First-principles data

- neutral Re atom interacting with a neutral Tl atom in vacuum, lowest-lying state found, rV(r)/(Z_1Z_2) in atomic units: scalar-relativistic r2SCAN (remark: not checked against measurements) screening function Φ(R = 0.45 Å) 0.0410, screening function Φ(R = 0.5 Å) 0.0317, screening function Φ(R = 0.6 Å) 0.0196, screening function Φ(R = 0.7 Å) 0.0127, screening function Φ(R = 0.8 Å) 0.00846, screening function Φ(R = 0.9 Å) 0.00573
- neutral Hf atom interacting with a neutral Hg atom in vacuum, lowest-lying state found, rV(r)/(Z_1Z_2) in atomic units: scalar-relativistic r2SCAN (remark: not checked against measurements; lacks spin-orbit coupling, which matters here) screening function Φ(R = 1.8 Å) 0.000240, screening function Φ(R = 2 Å) 0.000116, screening function Φ(R = 2.2 Å) 4.78e-05, screening function Φ(R = 2.4 Å) 1.23e-05, screening function Φ(R = 2.6 Å) -4.63e-06, screening function Φ(R = 2.8 Å) -1.14e-05